Computed values

According to DFT (PBEsol), V3C2Si (P63/mmc) has a density of states within about 0.4 eV of the Fermi energy of 0.677 states/eV per atom.
According to HISS, CoAu5InSn (No. 6) has a density of states within about 0.4 eV of the Fermi energy of 0.244 states/eV per atom, a spin polarization P close to the Fermi level of -2.56 % and a maximum local spin moment of 1.976 μB.
According to DFT (r2SCAN), the Zr(Ta) defect in TaMoN (No. 129) (1 in every 8 substituted) has a density of states within about 0.4 eV of the Fermi energy of 0.257 states/eV per atom.
At the rVV10 level, Pt3S3TeSe2 (No. 8) shows a density of states within about 0.4 eV of the Fermi energy of 0.238 states/eV per atom, an isotropic shear modulus μ (Hill approximation) of 29.40 GPa, a Young's modulus E in the Hill approximation of 73.44 GPa, a largest normal-mode wavenumber at the simulation cell's Brillouin-zone center of 320.1 1/cm, a formation energy referenced to the Cm phases of PtSSe and PtSTe of -2.206 meV atom⁻¹ and a Voigt-Reuss-Hill Poisson ratio ν_VRH of 0.249.
According to DFT (r2SCAN), IrSn3Pb (No. 39) has a density of states within about 0.4 eV of the Fermi energy of 0.354 states/eV per atom and a formation energy referenced to the P4/nbm phases of IrSn4 and IrPb4 of 14.83 meV atom⁻¹.
At the DFT (PBEsol) level, the W(Nb) defect in YNb2Pd9 (No. 123) (1 in every 8 substituted) shows a density of states within about 0.4 eV of the Fermi energy of 0.888 states/eV per atom.
At the AM05 level, Be4Sn4P4Bi3Sb (P1) shows a density of states within about 0.4 eV of the Fermi energy of 0.063 states/eV per atom.
According to r²SCAN+rVV10, the Hf(Zr) defect in ScZrPd6 (No. 123) (1 in every 4 substituted) (remark: doubtful) has a density of states within about 0.4 eV of the Fermi energy of 0.318 states/eV per atom.
According to DFT (PBEsol), W2N (No. 194) has a density of states within about 0.4 eV of the Fermi energy of 0.549 states/eV per atom.
At the GFN1-xTB (tight binding) level, TiMo3S5Se3 (Cm) (remark: doubtful: it relaxed to a cell whose proportions differ from the given one's by over 8%) shows a density of states within about 0.4 eV of the Fermi energy of 0.454 states/eV per atom.
According to DFT (PBEsol), the Lu(Ho) defect in HoNi4Au (No. 216) (1 in every 4 substituted) has a density of states within about 0.4 eV of the Fermi energy of 1.639 states/eV per atom, a spin polarization P close to the Fermi level of -40.79 %, a net magnetic moment of the simulation cell (spin only) of 14.03 μB and a maximum local spin moment of 3.792 μB.
At the r²SCAN+rVV10 level, the neutral V(Ni) defect (site 5 of 8) in FePtPd2Ni12 (No. 25) (cell size N_atoms = 32) shows a density of states within about 0.4 eV of the Fermi energy of 1.119 states/eV per atom, a spin polarization P close to the Fermi level of -73.33 % and a maximum local spin moment of 3.244 μB.